Computed values

r²SCAN+rVV10 run on amorphous SiO2 with a surface OH density of 4.1 nm⁻², band of the Si-O stretch of OH bonded to Si (the higher in wavenumber of 2 such; one mode per cell) at the reacting site before the step O-H* + O-HfBr3* → (O)2HfBr2* + HBr (earlier: HfBr4 binds at O-H and loses Br as HBr), 1.5 nm² cell (remark: not checked against measurements; one small patch, and a learned potential made the glass) finished: infrared intensity I⊥ (per cell, field perpendicular to the surface plane) = 8.3 km/mol
r²SCAN+rVV10 run on adsorbate-free Si(001)-(2x1), band of the wag of GeH2 bonded to two Ge (one mode per cell) at the reacting site after the step Ge2H6(g) → Ge2H5* + H* (at neighbouring atoms of two dimers in one row (bare Si and bare Ge)), 2.4 nm² cell (remark: not checked against measurements; the product may have lower forms) finished: infrared intensity I⊥ (per cell, field perpendicular to the surface plane) = 39 km/mol